First-principles data

| compound | symmetry | case | theory | remark | result |
|---|---|---|---|---|---|
| zirconium trialuminide (Al₃Zr) | Pm3̄m, #221 | Cl interstitial | RPBE + defect scattering theory | not checked against measurements | residual resistivity per atomic percent in the dilute limit 15.7 μΩ cm per at.% |
| cobalt disilicide (CoSi₂) | Fm3̄m, #225 | Si-site Sb | PBEsol + defect scattering theory | not checked against measurements | residual resistivity per atomic percent in the dilute limit 0.979 μΩ cm per at.% |
| CuAl | C2/m | Ni on Al's site, the 4i Al site whose nearest neighbor is Cu at 2.43 Å, cell with β = 125° | r²SCAN + defect scattering theory | not checked against measurements | Δρ0,avg/c in the dilute limit 7.30 μΩ cm per at.%; specific residual resistivity along the a axis (dilute limit) 8.37 μΩ cm per at.%; dilute-limit defect resistivity per at.% for current along b 5.81 μΩ cm per at.%; Δρ0,c per at.% in the dilute limit 6.81 μΩ cm per at.% |
| RuAl | Pm-3m | Mn on Al's site | r²SCAN + defect scattering theory | not checked against measurements | residual resistivity per atomic percent in the dilute limit 4.80 μΩ cm per at.% |
| tungsten (W) | Im3̄m, #229 | N interstitial | RPBE + defect scattering theory | spin-orbit coupling would change it | residual resistivity per atomic percent in the dilute limit 8.92 μΩ cm per at.% |
| Al₃Ru₂ | I4/mmm, #139 | Al vacancy, the 4e Al site | LAK + defect scattering theory | not checked against measurements | Δρ0,avg/c in the dilute limit 34.6 μΩ cm per at.% |
| titanium trialuminide (Al₃Ti) | I4/mmm, #139 | N interstitial, D022 structure | PBEsol + defect scattering theory | not checked against measurements | Δρ0,avg/c in the dilute limit 9.07 μΩ cm per at.% |
| Al₃Cu₂ | P3̄m1, #164 | Al vacancy, the 1a Al site | LAK + defect scattering theory | not checked against measurements | Δρ0,avg/c in the dilute limit 12.8 μΩ cm per at.% |